Crystal; Space group; Theory; Result
Na₃Np₃PuS₈; R3̄m; DFT (r2SCAN); "Na-site V_zz -0.10 ×10²¹ V/m²; quadrupole asymmetry parameter for sodium 0.12; magnitude of the Na quadrupole coupling constant 0.249 MHz; highest NQR transition frequency for Na 0.125 MHz"
Hg₃UTe₂Cl₆; P2₁/c; r²SCAN+rVV10; "Te-site V_zz -17.2 ×10²¹ V/m²; quadrupole asymmetry parameter for tellurium 0.24"
MnF₅; Pnma; r²SCAN+U+rVV10; "Mn-site V_zz 6.64 ×10²¹ V/m²; quadrupole asymmetry parameter for manganese 0.70; magnitude of the Mn quadrupole coupling constant 53.0 MHz; highest NQR transition frequency for Mn 14.7 MHz"
MoPd₁₄Cu; P4/mmm; DFT (r2SCAN); "Cu-site V_zz 1.25 ×10²¹ V/m²; quadrupole asymmetry parameter for copper 0.00; magnitude of the Cu quadrupole coupling constant 6.64 MHz; highest NQR transition frequency for Cu 3.32 MHz"
KAg2MoBr8; P-1; r²SCAN+U+rVV10; "K-site V_zz -1.97 ×10²¹ V/m²; quadrupole asymmetry parameter for potassium 0.83; magnitude of the K quadrupole coupling constant 2.87 MHz; highest NQR transition frequency for K 1.59 MHz; Ag-site V_zz 6.58 ×10²¹ V/m²; quadrupole asymmetry parameter for silver 0.24"
SrAu₂(SO₄)₄; Fddd; DFT (r2SCAN); "Sr-site V_zz 2.98 ×10²¹ V/m²; quadrupole asymmetry parameter for strontium 0.08; magnitude of the Sr quadrupole coupling constant 22.0 MHz; highest NQR transition frequency for Sr 3.66 MHz; S-site V_zz -4.74 ×10²¹ V/m²; quadrupole asymmetry parameter for sulfur 0.77"
TiSn2V2S6; C2/m; DFT (r2SCAN); "V-site V_zz -3.79 ×10²¹ V/m²; quadrupole asymmetry parameter for vanadium 0.37; magnitude of the V quadrupole coupling constant 4.77 MHz; highest NQR transition frequency for V 1.01 MHz"
GdLuCu₂Ge₂; P3m1; DFT (r2SCAN); "Gd-site V_zz -2.48 ×10²¹ V/m²; quadrupole asymmetry parameter for gadolinium 0.00; magnitude of the Gd quadrupole coupling constant 76.1 MHz; highest NQR transition frequency for Gd 38.0 MHz; Lu-site V_zz -2.10 ×10²¹ V/m²; quadrupole asymmetry parameter for lutetium 0.00"
MgZr₂Ir₂; P4/mbm; DFT (r2SCAN); "Mg-site V_zz 2.60 ×10²¹ V/m²; quadrupole asymmetry parameter for magnesium 0.00; magnitude of the Mg quadrupole coupling constant 12.5 MHz; highest NQR transition frequency for Mg 3.75 MHz; Zr-site V_zz 7.22 ×10²¹ V/m²; quadrupole asymmetry parameter for zirconium 0.51"
Ca₂NiCu; R3m; r²SCAN+rVV10; "Ni-site V_zz 1.82 ×10²¹ V/m²; quadrupole asymmetry parameter for nickel 0.00; magnitude of the Ni quadrupole coupling constant 7.11 MHz; highest NQR transition frequency for Ni 3.56 MHz; Cu-site V_zz 3.56 ×10²¹ V/m²; quadrupole asymmetry parameter for copper 0.00"
MgAgZn; Immm; DFT (r2SCAN); "Zn-site V_zz 4.31 ×10²¹ V/m²; quadrupole asymmetry parameter for zinc 0.27; magnitude of the Zn quadrupole coupling constant 12.7 MHz; highest NQR transition frequency for Zn 3.77 MHz"
PbNiF6; R-3; r²SCAN+U; "Pb-site V_zz -2.27 ×10²¹ V/m²; quadrupole asymmetry parameter for lead 0.01; Ni-site V_zz -0.27 ×10²¹ V/m²; quadrupole asymmetry parameter for nickel 0.16; magnitude of the Ni quadrupole coupling constant 1.05 MHz; highest NQR transition frequency for Ni 0.526 MHz"